Calculated properties

We ran r2SCAN+rVV10 on the band of the antisymmetric deformation of CH3 bonded to N (8 modes per cell) at the reacting site after the step Hf-O-H* + SiH(NMe2)3 → Hf-O-SiH(NMe2)2* + HNMe2 (earlier: HfCl4 binds at O-H and loses Cl as HCl, then H2O replaces the grafted group's Cl with OH, releasing HCl (three times)) on hydroxylated α-cristobalite SiO₂(101) (single silanols, 4.9 OH/nm²) (cell covering 1.6 square nanometres) (remark: such values missed their lab check in r2SCAN+rVV10; the product may have lower forms) and found that its intensity-weighted harmonic frequency ΣI_iω_i/ΣI_i is 1493 cm^-1 and its harmonic frequency with H replaced by D is 1071 cm^-1.